Calculated properties

[r2SCAN+U] Li5CuFeCl8 in Immm: magnetization M = 0.00 μB per atom
[r2SCAN meta-GGA] ordered Na0.4Li0.6BO2 in P21/c: magnetization M = 0.00 μB per atom
[r2SCAN+rVV10] Sc2SI2 in R-3m: magnetization M = 0.00 μB per atom
[GGA-PBE] Ga5As3Te3 in Cm: magnetization M = 0.00 μB per atom
[r2SCAN+rVV10] Cs2TiI2Br4 in I4/mmm: magnetization M = 0.00 μB per atom
[GGA-PBE] TiVCl6 in Pnn2: magnetization M = 0.38 μB per atom
[r2SCAN meta-GGA] NaBaBi in P-62m: magnetization M = 0.00 μB per atom
[r2SCAN meta-GGA] Cs2MgSn in P3121: magnetization M = 0.00 μB per atom
[r2SCAN+rVV10] Cs2Pt(CN)6 in Fm-3m: magnetization M = 0.00 μB per atom
[r2SCAN+U] Ni3MoO6 in C2 (remark: the magnetic order is undecided): magnetization M = 0.20 μB per atom
[r2SCAN+U] BaFe2O4 in P-31m: magnetization M = 0.00 μB per atom
[HSEsol] ordered Cs0.5K0.5MgBi in P4/nmm: magnetization M = 0.00 μB per atom
[r2SCAN+U] Mn2As2O7 in P-31m: magnetization M = 0.00 μB per atom
[r2SCAN meta-GGA] CsTlF3 in Fm-3m: magnetization M = 0.00 μB per atom
[r2SCAN+rVV10] CrTiO4 in Cmmm: magnetization M = 0.33 μB per atom
[r2SCAN+rVV10] Hg3GaBr4 in P-1: magnetization M = 0.00 μB per atom
[GGA-PBE] RhSn4 in Pmmn: magnetization M = 0.00 μB per atom
[GGA-PBEsol] Zr2CuP in P21/m: magnetization M = 0.00 μB per atom
[r2SCAN meta-GGA] Ac7CoN2 in P-3m1: magnetization M = 0.15 μB per atom
[r2SCAN+rVV10] Tl2SnTe2 in P-3m1: magnetization M = 0.00 μB per atom
[r2SCAN+rVV10] KCaCl3 in R-3: magnetization M = 0.00 μB per atom
[optB86b-vdW] Na4PdSe2S in C2/m: magnetization M = 0.00 μB per atom
[r2SCAN+U+rVV10] Mn(OH)Cl in Pnma: magnetization M = 0.00 μB per atom
[r2SCAN+rVV10] BaSi3P2S4 in P21: magnetization M = 0.00 μB per atom